First-principles data

r²SCAN predicts that Li4O5Ta (I4/m) has a Ta 5d projected DOS at the Fermi level (states/eV per Ta atom) of 0.007 and an O 2p projected DOS at the Fermi level (states/eV per O atom) of 0.41.
r²SCAN+rVV10 predicts that CsCuAuS2 (Cmme) has a cell volume per atom of 24.8 Å^3/atom.
r²SCAN+U+rVV10 predicts that CsBaCo2Br8 (P-1) has a per-atom electron population of the occupied Br(4p) states of 5.6 and a band center ε_4p − E_VBM of occupied Br states of -1.46 eV.
r²SCAN+rVV10 predicts that Ba3Cu2Zn2Sb4 (P-3m1) has a per-atom electron population of the occupied Ba(5p) states of 6.0, an EF-referenced center of mass of the occupied Ba 5p partial DOS of -14.02 eV, a per-atom electron population of the occupied Cu(3d) states of 9.8, an EF-referenced center of mass of the occupied Cu 3d partial DOS of -3.00 eV, a per-atom electron population of the occupied Zn(3d) states of 10 and an EF-referenced center of mass of the occupied Zn 3d partial DOS of -7.71 eV.
r²SCAN predicts that Ba8Ga2Sr (C2/m) has a Ga NQCC (absolute value) of 19.0 MHz and a highest ν_NQR(Ga) of 10.8 MHz.
r²SCAN predicts that Al5Zr (Cmmm) has a maximum ρλ over the transport axes of 15.1 ×10⁻¹⁶ Ω m².
r²SCAN+rVV10 gives AgBr4Po (Cccm) a L* value of 69, a color coordinate a* of 8, a CIELAB b* (+ yellow, − blue) of 23 and a C* (CIELAB color) of 24.
r²SCAN predicts that AlNiPdPt (Pmmm) has an electronic density of states at the Fermi level N(EF) of 0.55 per eV per atom.